DFT results

Q: What does r2SCANh give for Cu₂SrO₃ [Cmmm]?
A: The r2SCANh band gap is 2.29 eV and the difference between the direct and fundamental band gaps (r2SCANh) is 0.48 eV.